DFT results

At the LDA level, W5Ti2N8 (space group Cmmm) shows a net magnetization of 0.0 μB/atom.
According to r²SCAN+rVV10, ordered SnTe0.75Se0.25 (space group Pm-3m) has a net magnetization of 0.0 μB/atom.
At the r²SCAN+U level, CoBi2O4 (space group P-421c) shows a net magnetization of 0.0 μB/atom.
At the r2SCAN level, Cu2Mg3 (space group P4132) shows a net magnetization of 0.0 μB/atom.
According to r2SCAN, Sn2Ba5O9 (space group C2) has a net magnetization of 0.0 μB/atom.
According to r2SCAN, Al3Ni4Ta (space group R-3m) has a net magnetization of 0.0 μB/atom.
At the r2SCAN level, Re7Ca4O28 (space group C2/c) (remark: the magnetic order is undecided) shows a net magnetization of 0.0 μB/atom.
According to r2SCAN, Zr21Sc15B4C36 (space group P4/mmm) has a net magnetization of 0.0 μB/atom.
According to r2SCAN, Zr2Sm2O5SeS (space group P4/nmm) (remark: 4f moments left out) has a net magnetization of 0.0 μB/atom.
At the r²SCAN+rVV10 level, Al3SbAs2 (space group P63mc) shows a net magnetization of 0.0 μB/atom.
According to HSE06, Cu16Y7LiO32 (space group P1) (remark: the magnetic order is undecided) has a net magnetization of 0.0 μB/atom.
According to r²SCAN+rVV10, YNaGeS3 (space group P21/m) has a net magnetization of 0.0 μB/atom.
At the vdW-DF3-opt2 level, SnPbS2 (space group Cm) shows a net magnetization of 0.0 μB/atom.
At the HSE06+D3 level, Zn2Ca2As2Te (space group R-3m) shows a net magnetization of 0.0 μB/atom.
At the HSEsol level, Ca2SrF6 (space group P-3m1) shows a net magnetization of 0.0 μB/atom.
According to r2SCAN, Th2Y7C3N3F6 (space group P3m1) has a net magnetization of 0.0 μB/atom.
At the r²SCAN+rVV10 level, NbCs4SbS3 (space group R3m) shows a net magnetization of 0.0 μB/atom.
According to r²SCAN+rVV10, Sc10Cu4Tl5S20 (space group Cmcm) has a net magnetization of 0.0 μB/atom.
According to r2SCAN, Ta2AgLaO7 (space group P4122) has a net magnetization of 0.0 μB/atom.
According to r2SCAN, TaHfSc5N8 (space group Immm) has a net magnetization of 0.0 μB/atom.
At the r2SCAN level, NbRb3O4 (space group Pnma) shows a net magnetization of 0.0 μB/atom.
According to r2SCAN, HfV4O12 (space group R-3) has a net magnetization of 0.0 μB/atom.
At the r2SCAN level, Zn2Au3PtIr4Ti8 (space group Amm2) (remark: the magnetic order is undecided) shows a net magnetization of 0.0 μB/atom.
At the r²SCAN+rVV10 level, zincblende HgTe shows a net magnetization of 0.0 μB/atom.
According to r²SCAN+rVV10, Si3O3(PO4)2 (space group P-3c1) has a net magnetization of 0.0 μB/atom.
At the r²SCAN+rVV10 level, TcZnHg7Mg7Se8S8 (space group Pm) shows a net magnetization of 0.0 μB/atom.
At the r2SCAN level, Tm3NiAl3Si2 (space group P-62m) (remark: 4f moments left out) shows a net magnetization of 0.0 μB/atom.
At the r2SCAN level, MoLu2O6 (space group C2/c) shows a net magnetization of 0.0 μB/atom.
According to r2SCAN, LiIrTeO6 (space group P-31c) has a net magnetization of 0.0 μB/atom.
At the r2SCAN level, Ti7MnO16 (space group P21/m) shows a net magnetization of 0.0 μB/atom.
According to r²SCAN+rVV10, SnHgAg2Te4 (space group I-42m) has a net magnetization of 0.0 μB/atom.
At the r²SCAN+rVV10 level, Hf6C5As2 (space group P-3m1) shows a net magnetization of 0.0 μB/atom.